First-principles data

rSCAN predicts that Ru3LuB2 (No. 191) has a density of electronic states g(E) within roughly 0.2 eV on either side of the Fermi level of 0.600 states/eV per atom.
DFT (LDA) predicts that Fe3NiN (Pm-3m) has a density of electronic states g(E) within roughly 0.2 eV on either side of the Fermi level of 1.358 states/eV per atom, a spin polarisation near the Fermi level of -43.00 % and a maximum spin magnetic moment on a single atom of 1.681 μ_B.
DFT (LDA) predicts that IrPt5Ge2Si (No. 6) has a density of electronic states g(E) within roughly 0.2 eV on either side of the Fermi level of 0.439 states/eV per atom.
DFT-PBEsol gives CaF2-type nickel disilicide a density of electronic states g(E) within roughly 0.2 eV on either side of the Fermi level of 0.294 states/eV per atom, an avg. Fermi velocity v_F of 6.676 10⁵ m/s, a G_VRH of 52.16 GPa, a Young's modulus E in the Hill approximation of 141.0 GPa, a C11 of 198.3 GPa and a C12 of 138.4 GPa.
DFT-r2SCAN gives InAuAgPd (No. 156) a density of electronic states g(E) within roughly 0.2 eV on either side of the Fermi level of 0.323 states/eV per atom and an avg. Fermi velocity v_F of 9.355 10⁵ m/s.
DFT-PBEsol predicts that MoTiCN (No. 156) ((10-10) biaxial strain, ε_∥ = -3.6%, ε_⊥ = 0) has a density of electronic states g(E) within roughly 0.2 eV on either side of the Fermi level of 0.339 states/eV per atom, a strain energy E_s of 71.66 meV/atom and a mean in-plane stress σ_∥ (positive = tensile) of -34.21 GPa.
optB88-vdW predicts that In2NAs (No. 160) has a density of electronic states g(E) within roughly 0.2 eV on either side of the Fermi level of 0.201 states/eV per atom and an avg. Fermi velocity v_F of 3.634 10⁵ m/s.
DFT-r2SCAN gives Cu2La (No. 191) (at p = 3 GPa) a density of electronic states g(E) within roughly 0.2 eV on either side of the Fermi level of 0.556 states/eV per atom and an avg. Fermi velocity v_F of 5.810 10⁵ m/s.
DFT-PBEsol predicts that NiZrGe2 (No. 31) (+1% (010) biaxial strain) has a density of electronic states g(E) within roughly 0.2 eV on either side of the Fermi level of 0.401 states/eV per atom, a strain energy E_s of 1.961 meV/atom and a mean in-plane stress σ_∥ (positive = tensile) of 2.061 GPa.
DFT-PBE gives AlZn (No. 227) a density of electronic states g(E) within roughly 0.2 eV on either side of the Fermi level of 0.351 states/eV per atom and an avg. Fermi velocity v_F of 13.29 10⁵ m/s.
DFT-PBE predicts that Mo3Ru6Ni (P3m1) has a density of electronic states g(E) within roughly 0.2 eV on either side of the Fermi level of 1.068 states/eV per atom.
LAK gives ε-Ti2N (P42/mnm) a density of electronic states g(E) within roughly 0.2 eV on either side of the Fermi level of 0.431 states/eV per atom.
rVV10 gives ZnCuO2 (No. 51) a density of electronic states g(E) within roughly 0.2 eV on either side of the Fermi level of 0.365 states/eV per atom.
LAK gives Nb2CN (No. 164) a density of electronic states g(E) within roughly 0.2 eV on either side of the Fermi level of 0.430 states/eV per atom.
DFT-r2SCAN predicts that a 2D slab of NbSeTe has a density of electronic states g(E) within roughly 0.2 eV on either side of the Fermi level of 0.676 states/eV per atom.
DFT-r2SCAN gives a sheet of NiO (+0.75% biaxial strain in its plane) a density of electronic states g(E) within roughly 0.2 eV on either side of the Fermi level of 0.474 states/eV per atom, a spin polarisation near the Fermi level of -45.55 %, a maximum spin magnetic moment on a single atom of 1.196 μ_B and a mean in-plane 2D stress (positive = tensile) of 1.595 N/m.
PBE+D3 gives copper gallium sulfide (No. 156) (-3% (0001) biaxial strain) (remark: doubtful) a density of electronic states g(E) within roughly 0.2 eV on either side of the Fermi level of 0.086 states/eV per atom.
DFT-PBE predicts that Sn2Cu3Ag3 (No. 25) ([010], [001] shear strain component = +4.5%) has a density of electronic states g(E) within roughly 0.2 eV on either side of the Fermi level of 0.284 states/eV per atom, a strain energy E_s of 2.926 meV/atom and a shear stress component of 1.201 GPa.
WC gives PtSn (Pm-3m) a density of electronic states g(E) within roughly 0.2 eV on either side of the Fermi level of 0.520 states/eV per atom and an avg. Fermi velocity v_F of 7.257 10⁵ m/s.
DFT-PBEsol gives Ni3Nb3GeSi2 (No. 189) (at p = 12 GPa) a density of electronic states g(E) within roughly 0.2 eV on either side of the Fermi level of 0.771 states/eV per atom.
vdW-DF2 predicts that Zr4C3N (No. 166) has a density of electronic states g(E) within roughly 0.2 eV on either side of the Fermi level of 0.173 states/eV per atom.
DFT-r2SCAN predicts that ScNa3As2 (No. 65) (remark: doubtful) has a density of electronic states g(E) within roughly 0.2 eV on either side of the Fermi level of 0.282 states/eV per atom.
AM05+SOC predicts that Sn2AgCo (No. 164) has a density of electronic states g(E) within roughly 0.2 eV on either side of the Fermi level of 0.650 states/eV per atom and an avg. Fermi velocity v_F of 5.297 10⁵ m/s.
DFT-PBEsol gives MnFe (No. 123) (remark: doubtful: a missing or small moment may come from starting with too little spin, or none) a density of electronic states g(E) within roughly 0.2 eV on either side of the Fermi level of 1.504 states/eV per atom and an avg. Fermi velocity v_F of 3.207 10⁵ m/s.